Simulation summary

| formula | system | method | remark | result |
|---|---|---|---|---|
| outward diffusion of F at the Si-terminated PtSi(011) surface | axes b < a < c, the most weakly bound atom of an adsorbed layer of 5.1 F atoms/nm² (4 per cell), with the others left on the surface, from its most stable site 2.37 to 4.73 Å deep to that up to 2.37 Å deep | RPBE on rescaled rev-vdW-DF2 geometries | not checked against measurements | overall classical barrier height (ZPE excluded) 1.33 eV |
| hydroxylated anatase TiO2(001), with 4.7 terminal OH per nm² | reaction O-H* + MoO2Cl2 → O-MoO2Cl* + HCl (first ligand exchange), 1.28 nm² cell | HSE06-D3(BJ)//r²SCAN+rVV10 | r2SCAN+rVV10 missed its lab check on barriers; a more strongly bound state lies off this path; the path ends above the lowest product, and the step's own rise may be far lower | E_a,overall incl. desorption (largest energy increase from any state to a later one) 0.74 eV |
| OH-terminated amorphous SiO2 (4.1 OH nm⁻²) | reaction O-H* + O-Pd(hfac)* → (O)2Pd* + Hhfac (later ligand exchange; following O-H* + Pd(hfac)2 → O-Pd(hfac)* + Hhfac; the grafted Pd is bonded to one O and one OH of the surface), 1.45 nm² cell | r²SCAN+rVV10 | this method missed its lab check on barriers; may be largely strain; one patch of a glass that a learned potential made; the path ends above the lowest product, and the step's own rise may be far lower | overall ΔE‡ including the desorption step (greatest rise from any state to any that follows it) 3.59 eV |
| O in-diffusion at Co/Si-terminated CoSi2(110) | 1.2 O atoms/nm², from its most stable site on the surface to that up to 2.15 Å deep | r²SCAN+rVV10 on rescaled rev-vdW-DF2 geometries | not checked against measurements; a lower route may have been missed | overall classical barrier height (ZPE excluded) 3.62 eV |